* Pb$_6$STe$_5$ (P$\bar{3}$m1): r²SCAN (remark: without LO-TO splitting) highest zone-center phonon 185 cm⁻¹
* CdPbTeO$_6$ (P312): SevenNet-l3i5 (machine-learned potential) (remark: without LO-TO splitting) highest zone-center phonon 615 cm⁻¹
* ordered CdSn$_{0.5}$Si$_{0.5}$P$_2$ (I$\bar{4}$): GGA-PBEsol (remark: without LO-TO splitting) highest zone-center phonon 453 cm⁻¹
* PtAl4 (I4/mmm): LDA (remark: without LO-TO splitting) highest zone-center phonon 335 cm⁻¹
* Cu$_2$BeSiS$_3$Se (Cm): PET-MAD-S 1.6+D3(BJ) (machine-learned potential) (remark: without LO-TO splitting) highest zone-center phonon 572 cm⁻¹
* BaRh$_2$As$_2$ (I4/mmm), same cell size and shape as BaRh$_2$P$_2$: GGA-PBEsol (remark: without LO-TO splitting) highest zone-center phonon 288 cm⁻¹
* FeNi3Al4 (P4/mmm): PET-OMAD-S (machine-learned potential) (remark: without LO-TO splitting) highest zone-center phonon 390 cm⁻¹
* Li$_2$AgSn (F$\bar{4}$3m): vdW-DF2 (remark: without LO-TO splitting) highest zone-center phonon 268 cm⁻¹
* ordered In$_{0.25}$Ga$_{0.75}$P$_{0.75}$Sb$_{0.25}$ (P3m1), at 3 gigapascals: SOGGA (remark: without LO-TO splitting) highest zone-center phonon 384 cm⁻¹
* CaCo$_2$SiGa (I4mm), same cell size and shape as CaCo$_2$SiSb: MACE-MPA-0 (machine-learned potential) (remark: without LO-TO splitting) highest zone-center phonon 310 cm⁻¹
* CsCaCO$_3$F (P$\bar{6}$m2), same cell size and shape as CsSrCO$_3$F: r2SCAN+D4 (remark: without LO-TO splitting) highest zone-center phonon 1446 cm⁻¹
* Hf$_2$RuSi$_2$ (Immm): HSE (remark: without LO-TO splitting) highest zone-center phonon 459 cm⁻¹
* ZnPt$_2$In (Pmm2), (010) in-plane biaxial strain of -0.5%: GGA-PBEsol (remark: without LO-TO splitting) highest zone-center phonon 195 cm⁻¹
* MnNbVO$_6$ (P1): GGA-PBEsol (remark: without LO-TO splitting) highest zone-center phonon 881 cm⁻¹
* HfTi2Ru (P4/mmm): GGA-PBEsol (remark: without LO-TO splitting) highest zone-center phonon 297 cm⁻¹
* La3SnO (Pm-3m), -0.8% biaxial strain in the (001) plane: GGA-PBEsol (remark: without LO-TO splitting) highest zone-center phonon 377 cm⁻¹
* fergusonite lutetium niobate: r²SCAN (remark: without LO-TO splitting) highest zone-center phonon 812 cm⁻¹
* MgHfZn (P4/nmm): HSE (remark: without LO-TO splitting) highest zone-center phonon 255 cm⁻¹
* CrVCoSi (F$\bar{4}$3m): GGA-PBEsol (remark: without LO-TO splitting) highest zone-center phonon 362 cm⁻¹
* TiTaGe (P4/nmm): GGA-PBEsol (remark: without LO-TO splitting) highest zone-center phonon 389 cm⁻¹
* LuSeF (P4/nmm): r²SCAN (remark: without LO-TO splitting) highest zone-center phonon 322 cm⁻¹
* ordered Mg$_{0.6}$Zn$_{0.2}$Cd$_{0.2}$ (Imm2), at 1.5 gigapascals: GGA-PBEsol (remark: without LO-TO splitting) highest zone-center phonon 290 cm⁻¹
* ordered In$_{0.25}$Al$_{0.75}$P (Cm): PET-OMAD-S (machine-learned potential) (remark: without LO-TO splitting) highest zone-center phonon 435 cm⁻¹
* ordered Mg$_{0.5}$Zn$_{0.5}$S$_{0.25}$Se$_{0.75}$ (P3m1), uniaxial strain ε = -2% along [11$\bar{2}$0]: r²SCAN (remark: without LO-TO splitting) highest zone-center phonon 375 cm⁻¹